Calculated properties

r²SCAN predicts that the ordered CaGe<sub>0.9375</sub>Si<sub>0.0625</sub>N<sub>2</sub>(110) surface (space group I-4) has a surface energy σ of 1.5 J/m².